DFT results

Hf2TiRu4Al (space group Pmmm) by HSE -> energy of formation -0.98 eV/atom
GaIn3SbP2As (space group Cm) by GGA-PBEsol -> energy of formation -0.15 eV/atom
AgHg2GaSe3S (space group Cm, No. 8) by HSE -> energy of formation -0.44 eV/atom
AlIn5Ga2Te2Se6 (space group Pm, No. 6) by rev-vdW-DF2 -> energy of formation -0.45 eV/atom
Mg8Pd2Sn3 (space group Cmmm) by PET-OMat-S (machine-learned potential) -> energy of formation -0.29 eV/atom
Cd2Sn2PSb3 (space group C2, No. 5) by MS-PBEl -> energy of formation -0.02 eV/atom
Ti2SnS4Te2 (space group Cm, No. 8) by rVV10 -> energy of formation -0.83 eV/atom
ScAlCl6 (space group R3) by rev-vdW-DF2 -> energy of formation -2.01 eV/atom
ZnO (space group I4cm) by DFT-LDA (remark: doubtful: it includes the strain energy of another functional's geometry) -> energy of formation -1.54 eV/atom; vs expt.: ZnO (zincite, P63mc): formation enthalpy = -348.3 kJ/mol (298 K)
Ag3Au2In (space group P1, No. 1) by SevenNet-l3i5 (machine-learned potential) -> energy of formation -0.10 eV/atom
Sc2MgS4 (space group Fd-3m, No. 227) by GGA-PBEsol -> energy of formation -1.84 eV/atom
LuSc3C2F4 (space group Cm, No. 8) by HSE -> energy of formation -2.61 eV/atom